DFT results

Crystal & Space group & Case & Functional & Remark & Surface energy [J m-2] \\
\hline
Sr₂La₂O₅(001) surface & No. 64 & 13.6 Å thin film & SOGGA & doubtful: it includes the strain energy of another functional's geometry & 1.34 \\